compound & space group & theory & result \\
\hline
orthorhombic BrIORb$_{4}$ & Cmcm, orthorhombic & hybrid DFT (HSE06) & calculated min. direct gap 1.87 eV; calculated band gap with SOC 1.87 eV; calculated E$_{g}$^dir (with SOC) 1.87 eV \\
K2CoCl4F2 & C2/m & hybrid DFT (HSE06) & calculated min. direct gap 1.78 eV \\